Calculated properties

Q: What does r²SCAN give for Li4Ba [I4/mmm]?
A: The density is 1.72 g/cc, the E_compound − E_competing phases is 38 meV per atom and the electronic DOS g(E_F) is 0.55 per eV per atom.